Computed values

PBEsol on rescaled r2SCAN geometries predicts that a freestanding 0.95-nm-thick (11-20)-oriented thin film of hexagonal Ru (ruthenium metal) (P63/mmc) (7-atomic-layer-thick film) (remark: this method missed its lab check on elements' work functions) has a work function of 4.54 eV.
r2SCAN-D4//ωB97X-D3(BJ) gives the gas-phase dissociative electron attachment e⁻ + Ru(allyl)2(CO)2 → Ru(allyl)(CO)2 + allyl⁻ (remark: not checked against measurements) a thermochemical onset at 0 K of 1.88 eV.
r2SCAN gives a Ga atom (bonded to 4 O; 2.97 Å from the defect) at interstitial H (charge -1; as H on metal; nearest metals Ga at 1.6 Å, Zn at 2.0 Å, Ga at 2.6 Å, Ga at 2.9 Å and Ga at 3.0 Å) in amorphous In-Ga-Zn oxide (In:Ga:Zn = 1:3:2) (remark: such values missed their lab check; a learned potential made the glass; usually not the lowest form at this charge) a ⁷¹Ga NMR quadrupolar coupling parameter C_Q of -21.6 MHz and a η (EFG) of 0.61.
B2GP-PLYP-D3(BJ)//ωB97X-D3(BJ) predicts that Br atom loss from gaseous BFBr2 to form BFBr (remark: not checked against measurements) has a bond cleavage energy at 0 K of 4.24 eV.
transition-state theory with Eckart tunneling on PW6B95-D3(BJ)//ωB97X-D3(BJ) predicts that the gas-phase insertion MoO2Br2 + SiH2 → MoO2(SiH2Br)Br (remark: the same calculation in ωB97M-V missed its lab check on rates; in ωB97M-V at 300 °C it's limited by collisions, so only an upper bound; overstated, as the saddle lies below the reactants; may be far slower at low pressure) has a base-10 logarithm of the limiting high-pressure rate constant k∞ in cm³ molecule⁻¹ s⁻¹ at 100 °C of -9.4, a base-10 logarithm of the limiting high-pressure rate constant k∞ in cm³ molecule⁻¹ s⁻¹ at 200 °C of -9.3, a base-10 logarithm of the limiting high-pressure rate constant k∞ in cm³ molecule⁻¹ s⁻¹ at 300 °C of -9.3 and a base-10 logarithm of the limiting high-pressure rate constant k∞ in cm³ molecule⁻¹ s⁻¹ at 400 °C of -9.2.
transition-state theory on HSE06-D3(BJ)//r2SCAN+rVV10 predicts that the reaction NH2* + FC6H4NH2 → C6H5FN* + NH3 on a-Si3N4 surface bearing 4.3 NH2 groups and 4.3 NH groups per nm² (cell footprint 1.16 nm², gas pressure set to 10 Pa) (remark: not checked against measurements; its edge-sharing tetrahedra may be unusually reactive; one patch of a glass that a learned potential made; the slab has a lower form; with estimated vibrations) has an Arrhenius activation energy of the gaseous product's desorption step, 250 °C of 0.50 eV and a log10 of the desorption rate constant of the gaseous product in s⁻¹ at 250 °C of 11.4.
a mean-field microkinetic model on optB88-vdW//rev-vdW-DF2 (worse than guessing on published processes) gives thermal ALD of NiSi on Ni/Si-terminated NiSi(111) using NiCl2(tmeda) followed by SiH3Cl (doses: 10 Pa for 2 s then 100 Pa for 10 s, with 5 s purges, tmeda: tetramethylethylenediamine) (remark: this model missed its lab check; growth from the precursor alone may be false; the model has no sink for the precursor's carbon, so any that stays limits growth; no sign that the precursor is stable; some by-products' volatility is assumed; a dose's limit may be the assumed depth at some temperatures) an atomic layer deposition window, upper temperature (scanned 50–400 °C) of 400 °C.
ωB97X-D3(BJ) predicts that gaseous YH(vinyl)2 (name: hydridodivinylyttrium) has an yttrium–hydrogen distance (centre to ligand) of 2.007 angstrom, an yttrium–carbon distance (centre to ligand) of 2.298 angstrom, a C-Y-C bond angle of 123 ° and an angle between the Y–C and Y–H bonds of 117 °.
transition-state theory on optB88-vdW//r2SCAN+rVV10 gives the reaction O-H* + MoF6 → O-MoF5* + HF on 4H-SiC(0001) with each outermost Si atom capped by a single OH (cell footprint 0.98 nm², gas pressure set to 10 Pa) (remark: r2SCAN+rVV10 missed its lab check on sticking probabilities; a higher saddle may lie on the way; an electron probably moves on adsorption; on the hexagonally stacked one of this polytype's two terraces) an activation energy of the reaction from the adsorbed state, from the local Arrhenius slope at 250 °C of 0.30 eV and a log10 of the first-order rate constant for reaction of the adsorbed species, in s⁻¹, at 250 °C of 7.0.
PBEsol predicts that the open step along [1-100] on the (0001) surface of Co (P63/mmc) (unreconstructed, one layer high, from the vicinal (11-24) surface with terraces 2.5 Å wide, mean of two alternating steps, mean over the Co atoms with 6 neighbours within 2.92 Å) has an atomic shift from the bulk-truncated position perpendicular to the vicinal plane (positive toward the vacuum) of -0.13 angstrom, an average bond length change relative to bulk of -2.8 %, a centre of gravity of the occupied d states referenced to the Fermi energy of -2.08 eV and a magnetic moment on the atom of 1.91 μB.
LAK on r2SCAN geometries predicts that an O atom (bonded to 1 In, 2 Ga and 1 Zn; 3.21 Å from the defect) at interstitial H (charge -1; as H on metal; nearest metals Ga at 1.7 Å, Zn at 1.7 Å, Zn at 2.8 Å, Ga at 3.1 Å and Zn at 3.2 Å) in InGaZnO4 in the amorphous phase (remark: such values missed their lab check; a learned potential made the glass; usually not the lowest form at this charge) has a C_Q (e²qQ/h) of ¹⁷O of -2.29 MHz.
ωB97M-V//ωB97X-D3(BJ) predicts that the gas-phase dissociative ionization e⁻ + SnMe3(dmae) → SnMe3 + dmae⁺ (rearranged) + 2 e⁻ (dmae: 2-dimethylaminoethoxo) (remark: not checked against measurements) has a thermochemical onset at 0 K of 8.47 eV.
PBE0-D3(BJ)/SMD//B3LYP-D4 with 12 explicit outer waters predicts that the aqueous speciation reaction [Hf(OH)4(H2O)2] + H3PO4 = [Hf(HPO4)(OH)2(H2O)3] + H2O (ligand, in any protonation state: phosphate) (remark: not checked against measurements, and ωB97M-V/SMD's mean absolute error on binding constants is 1.8 log units) has a base-10 logarithm of the equilibrium constant at 25 °C of 6.8.
r2SCAN predicts that H_i near the interface of Al0.25Ga0.75N grown pseudomorphically on GaN(0001) (within GaN at 2.7 Å from interface 1, formed by its Ga face (0001) and Al0.25Ga0.75N, bonding changes from 1 N at charge +1 to 3 Ga at charge -1) (remark: one site in one model; one charge is only metastable; its depth differs with its charge; the same calculation in HSE06 missed its lab check) has an Et − Ev (+1/0), GaN of 3.04 eV.
ωB97M-V/SMD//B3LYP-D4 with 12 explicit outer waters and a learned potential's vibrations gives the aqueous conversion of [Cu(CO3)(H2O)]⁻ (linear, singlet, ligand bound by 1 O) to [Cu(HCO3)(OH)]⁻ (linear, singlet, ligand bound by 1 O, protonated at O) (balanced by liquid water; ligand, in any protonation state: carbonate) (remark: not checked against measurements; unsure by about 10 kJ/mol) a ΔG° at 25 °C of 41.0 kJ mol⁻¹.
PBEsol gives H atoms randomly occupying interstitial sites in tetragonal MoSi2 (moly disilicide) (I4/mmm) (5.8 for every 100 atomic sites of the perfect crystal) a density of 6.26 g/cm³ and a (V − V_perfect)/V_perfect at equal number of lattice sites (uncertainty ≥ 0.5 pp) of 1.5 %.